Simulation summary

When CaGeN$_{3}$NaSr (C2/m, #12) is calculated with a learned potential, on slabs that it relaxed and DFT didn't, the mean surface energy of the equilibrium shape, from slabs that a learned potential relaxed and DFT didn't is 1.02 J/m², the share of the equilibrium shape on its main form of face, from slabs that a learned potential relaxed and DFT didn't is 25 %, the flatness of the equilibrium shape, from slabs that a learned potential relaxed and DFT didn't is 1.07, the elongation of the equilibrium shape, from slabs that a learned potential relaxed and DFT didn't is 1.14 and the sphericity of the equilibrium shape, from slabs that a learned potential relaxed and DFT didn't is 0.94.